Simulation summary

BaAg(CO3)2 (space group C2/c) by r2SCAN shifted to the HSE06 gap → refractive index along a* (λ = 589 nm) 1.10, nc(589 nm) 1.70, refractive index along the b axis at 589 nm 2.94
orthorhombic intermetallic Cu₃Ag₂Au₃ (space group Immm) by r2SCAN → stiffness coefficient c11 144 GPa, stiffness coefficient c12 135 GPa, stiffness coefficient c13 131 GPa, stiffness coefficient c22 188 GPa, stiffness coefficient c23 105 GPa, stiffness coefficient c33 181 GPa
tetragonal intermetallic Sr₂Zn₄In₃Sn (space group P4̄m2) by r2SCAN → CIELAB lightness L* 80, CIELAB a* 2, CIE 1976 b* coordinate 0.00, chroma in the CIE L*a*b* colour space 2
tetragonal intermetallic Ti₃VRh₁₂ (space group P4/mmm) by r2SCAN → interband ε2 at 0.5 eV 37, interband ε2 at 0.75 eV 38, interband ε2 at 1 eV 58, interband ε2 at 1.25 eV 49, interband ε2 at 1.5 eV 59, interband ε2 at 2 eV 50